optB86b-vdW gives Ca2BrF2 (space group I4/mmm, No. 139) a density of 3.14 g cm⁻³, an energy relative to the most stable decomposition products of 63 meV/atom and a Fermi-level density of states of 0.11 per eV per atom.

r²SCAN predicts that Ga2CsF7 (space group P4/mmm, No. 123) has a density of 4.49 g cm⁻³, an energy relative to the most stable decomposition products of 18 meV/atom and a cohesion energy of 4.21 eV atom⁻¹.

r²SCAN predicts that ScRhPtZn (space group F-43m) has a density of 11.17 g cm⁻³, a cohesion energy of 5.10 eV atom⁻¹ and a Fermi-level density of states of 0.36 per eV per atom.

r2SCAN+rVV10 predicts that Cu4BaAs2 (space group R-3m, No. 166) has a density of 7.30 g cm⁻³, an energy relative to the most stable decomposition products of 47 meV/atom, a cohesion energy of 3.96 eV atom⁻¹ and a Fermi-level density of states of 0.24 per eV per atom.

r2SCAN+rVV10 predicts that InMoSi2 (space group P4/mmm, No. 123) has a density of 6.75 g cm⁻³, an energy relative to the most stable decomposition products of 152 meV/atom, a cohesion energy of 4.79 eV atom⁻¹ and a Fermi-level density of states of 0.17 per eV per atom.

r²SCAN predicts that zirconium orthogermanate (ZrGeO4) (space group I4_1/amd, No. 141) has a density of 5.35 g cm⁻³, an energy relative to the most stable decomposition products of 20 meV/atom and a cohesion energy of 6.27 eV atom⁻¹.

r²SCAN gives LiPHF5 (space group P4/n) a density of 2.18 g cm⁻³, an energy relative to the most stable decomposition products of 32 meV/atom and a cohesion energy of 3.97 eV atom⁻¹.

r²SCAN gives CaMg2OsH8 (space group P-3m1) a density of 4.12 g cm⁻³, an energy relative to the most stable decomposition products of 14 meV/atom and a cohesion energy of 3.16 eV atom⁻¹.

r2SCAN+rVV10 gives InBiS2 (space group R-3m, No. 166) a density of 6.30 g cm⁻³, a cohesion energy of 3.25 eV atom⁻¹ and a Fermi-level density of states of 0.011 per eV per atom.

r2SCAN+rVV10 gives SrBr2·H2O (space group Pnma, No. 62) a density of 3.97 g cm⁻³, an energy relative to the most stable decomposition products of -15 meV/atom and a cohesion energy of 3.86 eV atom⁻¹.

r²SCAN gives Ga6Sr (space group P4/mmm, No. 123) a density of 5.75 g cm⁻³, a cohesion energy of 2.99 eV atom⁻¹ and a Fermi-level density of states of 0.297 per eV per atom.

In the lab, CaLa2S4 (Th3P4 type, I-43d) shows a density of 4.48 g/cm³ (direct density measurement). r²SCAN predicts that CaLa2S4 (space group I-42d) has a density of 4.49 g cm⁻³, an energy relative to the most stable decomposition products of 14 meV/atom and a cohesion energy of 5.60 eV atom⁻¹.